First-principles data

## Cu(CF3C(O)CC(CF3)O)(hfac) adsorbed on Al/Cu-terminated θ-CuAl2(101), hfac: hexafluoroacetylacetonate
rev-vdW-DF2 results
remark: the surface itself rearranges
longest Cu-O bond length within the adsorbate: 2.19 Å
longest C-F bond length within the adsorbate: 1.37 Å